Computed values

## InGaZnO4 with an amorphous structure, O atom (neighbours Ga at 1.82 Å (which has 4 O), Zn at 1.98 Å (4 O), In at 2.10 Å (5 O)), quenched, defect-free, sample ID 6, 1 eV broadening applied, energy calibrant: measured ZnO peak
LAK with a full core hole on r2SCAN geometries results
remark: not checked against measurements; a learned potential made the glass
peak cross-section of the O K-edge absorption (1st of 3 peaks): 1.11 Mb
peak cross-section of the O K-edge absorption (2nd of 3 peaks): 0.83 Mb
peak cross-section of the O K-edge absorption (3rd of 3 peaks): 0.56 Mb